Computed values

We ran rev-vdW-DF2 on SiH2Cl2 adsorbed on Si-terminated Mo3Si(110) precovered with 17.7 Mo per nm² (1.35 nm² of surface per periodic cell) (remark: this method missed its lab check on clean surfaces; an adsorbed state may be short-lived; it may split as it lands; it binds differently on the clean surface) and found that its change in adsorbate binding energy from the clean surface (positive = weakened, negative = strengthened) is 0.35 eV.
When CHOH on (111)-oriented rhodium with a preadsorbed MeCp density of 1.9 × 10¹⁴ cm⁻² (1.57 nm² of surface per periodic cell) is calculated with RPBE//rev-vdW-DF2 (remark: the same calculation in rev-vdW-DF2 missed its lab check on clean surfaces; the clean surface's cell may differ in width), the change in adsorbate binding energy from the clean surface (positive = weakened, negative = strengthened) is 0.16 eV.
When SiH3N(CH3)2 on dmap-precovered Ni/Si-terminated NiSi(111) (1.9 dmap/nm²) (1.54 nm² cell, dmap: 1-dimethylamino-2-propoxide) is calculated with optB88-vdW//rev-vdW-DF2 (remark: the same calculation in rev-vdW-DF2 missed its lab check on clean surfaces; an adsorbed state may be short-lived; it may split as it lands; the layer has a lower arrangement that the search missed; the clean surface's cell may differ in width; it binds differently on the clean surface), the change in adsorbate binding energy from the clean surface (positive = weakened, negative = strengthened) is 0.12 eV.
When SiH4 adsorbed on Co/Si-terminated CoSi(100) precovered with 3.2 Me-amd per nm² (1.56 nm² cell, Me-amd: N,N'-dimethylacetamidinate) is calculated with RPBE//rev-vdW-DF2 (remark: the same calculation in rev-vdW-DF2 missed its lab check on clean surfaces; it may split as it lands; the layer has a lower arrangement that the search missed; the clean surface's cell may differ in width), the change in adsorbate binding energy from the clean surface (positive = weakened, negative = strengthened) is 0.77 eV.
When IrCl(CO)3 adsorbed on Ir(111) precovered with 5.8 NH per nm² (1.03 nm² cell) is calculated with RPBE//rev-vdW-DF2 (remark: the same calculation in rev-vdW-DF2 missed its lab check on clean surfaces; a bond is so stretched that an adsorbate may be little more than its pieces; the layer rearranges into a higher form than its reference, and a lower one may exist; it may split as it lands), the change in adsorbate binding energy from the clean surface (positive = weakened, negative = strengthened) is 0.62 eV.
When Ru(C6H6)(chd) adsorbed on Ru(10-15) precovered with 5.9 CO per nm² (1.69 nm² cell, chd: 1,3-cyclohexadiene) is calculated with optB88-vdW//rev-vdW-DF2 (remark: the same calculation in rev-vdW-DF2 missed its lab check on clean surfaces; an adsorbate's ring lies on the surface, and has nearly left its metal; an adsorbed state may be short-lived), the change in adsorbate binding energy from the clean surface (positive = weakened, negative = strengthened) is -0.05 eV.
We ran optB88-vdW//rev-vdW-DF2 on Al-terminated θ-CuAl2(001) precovered with 3.3 dmap per nm², with CH3 adsorbed (1.83 nm² cell, dmap: 1-dimethylamino-2-propoxide) (remark: the same calculation in rev-vdW-DF2 missed its lab check on clean surfaces; the clean surface's cell may differ in width) and found that its change in adsorbate binding energy from the clean surface (positive = weakened, negative = strengthened) is -0.02 eV.
When CH3CH2O adsorbed on Mo(110) precovered with 1.1 PhMe per nm² (1.75 nm² of surface per periodic cell) is calculated with rev-vdW-DF2 (remark: this method missed its lab check on clean surfaces; the clean surface's cell may differ in width), the change in adsorbate binding energy from the clean surface (positive = weakened, negative = strengthened) is 0.07 eV.
When CO2 adsorbed on Ni-terminated δ-Ni2Si(100) (axes b < a < c) precovered with 5.7 CO per nm² (1.05 nm² cell) is calculated with r2SCAN+rVV10//rev-vdW-DF2 (remark: the same calculation in rev-vdW-DF2 missed its lab check on clean surfaces; it binds differently on the clean surface), the change in adsorbate binding energy from the clean surface (positive = weakened, negative = strengthened) is 0.34 eV.
When AlH(CH3) on Al/Sc-terminated Al3Sc(111) + 2.5 Me-amd/nm² precoverage (2.03 nm² cell, Me-amd: N,N'-dimethylacetamidinate) is calculated with rev-vdW-DF2 (remark: this method missed its lab check on clean surfaces; an adsorbed state may be short-lived; the clean surface's cell may differ in width), the change in adsorbate binding energy from the clean surface (positive = weakened, negative = strengthened) is 0.15 eV.
We ran rev-vdW-DF2 on Co(EtCp)2 adsorbed on Si-terminated CoSi2(111) precovered with 6.1 Co per nm² (1.49 nm² cell) (remark: this method missed its lab check on clean surfaces; includes a transfer of charge that depends on the cell, and is probably overstated; it binds differently on the clean surface) and found that its change in adsorbate binding energy from the clean surface (positive = weakened, negative = strengthened) is -0.26 eV.
When MoF6 adsorbed on Si-terminated tetragonal MoSi2(112) precovered with 14.5 F per nm² (1.24 nm² cell) is calculated with r2SCAN+rVV10//rev-vdW-DF2 (remark: the same calculation in rev-vdW-DF2 missed its lab check on clean surfaces; the surface itself rearranges; the layer rearranges into a lower form than its reference; it may split as it lands; a ligand has nearly left the adsorbed molecule; the layer has a lower arrangement that the search missed; may include a further rebuilding of the surface), the change in adsorbate binding energy from the clean surface (positive = weakened, negative = strengthened) is 2.33 eV.